First-principles data

HSE06 on r²SCAN geometries run on amorphous In-Ga-Zn-O (In:Ga:Zn = 10:1:1), O atom (bonded to 2 In, 1 Ga and 1 Zn; 2.78 Å from the defect) at an O vacancy holding two H (charge +2; as one H on metal and a hydroxyl; the missing O was bonded to 3 In and 1 Zn; nearest metals In at 1.9 Å, In at 2.3 Å, Zn at 2.6 Å, In at 2.8 Å and In at 3.4 Å) (remark: such values missed their lab check; a learned potential made the glass) finished: quadrupole coupling C_Q of ¹⁷O = -3.26 MHz